First-principles data

LDA predicts that SrCaNBr (R-3m, rhombohedral) has a formation energy of -1.92 eV/atom.